Calculated properties

HSE06 ΔSCF on r2SCAN geometries predicts that an In atom (with a share of the trapped electrons; neighbours O at 2.11, 2.11 and 2.17 Å; nearest metal Ga at 2.68 Å; 1.59 Å from the defect) at an O vacancy (charge 0; the missing O was bonded to 1 In and 2 Ga; nearest metals In at 1.6 Å, Ga at 1.6 Å, Ga at 2.5 Å, Ga at 3.3 Å and Ga at 3.6 Å) in amorphous InGaZnO4 of low density (4.75 g/cm³) (remark: not checked against measurements; a learned potential made the glass; includes a lasting rearrangement of the glass) has an E_B(In 3d) − ⟨E_B(In 3d, defect-free film)⟩ of -0.53 eV.